- Bi2Ag4Ca [R-3m], (10-10)-oriented surface, 5.6 Å slab: GGA-PBE work function 4.11 eV
- Al2NiMn [P4/mmm], (110)-oriented surface, 7.9 Å slab: GGA-PBE surface energy 1.75 J/m²
- MoN [P63/mmc], neutral C interstitial, 32-atom cell: r2SCAN meta-GGA density of states within about 0.4 eV of the Fermi level 0.348 states/eV per atom
- Al2Ni, (001) thin film, approximately 12 Å in thickness, {001}-oriented with respect to the parent tetragonal axes: GGA-PBE work function 4.10 eV
- Mo3WNb2 [Cmm2], (010)-oriented surface, 4.5 Å slab: GGA-PBE (remark: doubtful: it includes the strain energy of another functional's geometry) surface energy 2.58 J/m²
- Zn2MgAs2P4 [P-42m], neutral arsenic antisite on the magnesium site, calculated in a cell of 36 atoms: r2SCAN meta-GGA mean outward shift of the defect site's first shell of neighbours -0.001 Å, largest shift of a host atom 0.271 Å
- CdCs4AsP [R3m], (11-20)-oriented surface, 12.4 Å slab: r2SCAN meta-GGA surface energy 0.22 J/m²
- MgTe [Fm-3m], (110) surface, 4.2 Å film: r2SCAN meta-GGA mean distance to the nearest neighbour 2.719 Å, distance between the film's outermost nuclei 2.615 Å, shortest distance between two atoms 2.719 Å
- ZnMg2 [C2/c], (110)-oriented surface, 8.6 Å slab: WC density of states within about 0.2 eV of the Fermi level 0.477 states/eV per atom
- Al2BiLaO6 [R32]: GGA-PBEsol lattice constant a 5.356 Å, lattice constant c 12.99 Å
- TiHfN2 [C2/m]: DFT-LDA (remark: doubtful: it includes the strain energy of another functional's geometry) energy of formation -2.39 eV per atom
- Ti2PbBaO6 [P4mm]: HSE06 hybrid DFT calculated widest gap near the Fermi level 2.765 eV, calculated gap between filled and empty levels 2.765 eV